PBEsol ΔSCF on r2SCAN+rVV10 geometries gives a surface N atom (bonded to 2 H and Si, and to Hf of the adsorbate; donating an H bond to N; level with the adsorbate-free surface's top heavy atom; one of 2 alike) beside the adsorbed product of the step Hf-N-H* + TiCl4 → Hf-N-TiCl3* + HCl (earlier: HfCl4 binds at N-H and loses Cl as HCl, then NH3 replaces the grafted group's Cl with NH2, releasing HCl (three times)) on (0001) surface of β-Si3N4 with NH2 and NH coverages of 6.0 and 6.0 nm⁻² (coverage 0.67 per nm²) (remark: its lab check passed, but had no case like this; the product may have lower forms) a core-level N 1s binding energy (from the vacuum level of the adsorbate-free surface, calibrated to one measured line) of 402.19 eV and a core-level N 1s binding-energy shift (relative to the substrate's own line) of 1.64 eV. RPBE ΔSCF on r2SCAN+rVV10 geometries gives an N atom (in C6H14N; bonded to 2 C, and to Ti of the surface) of the adsorbed product of the step SiH3(NiPr2) → SiH3* + NiPr2* on bare TiN(100) (coverage 0.86 per nm²) (remark: its lab check passed, but had no case like this; the product may have lower forms) a core-level N 1s binding energy (from the Fermi level, calibrated to one measured line) of 397.61 eV and a core-level N 1s binding-energy shift (relative to the substrate's own line) of 0.39 eV.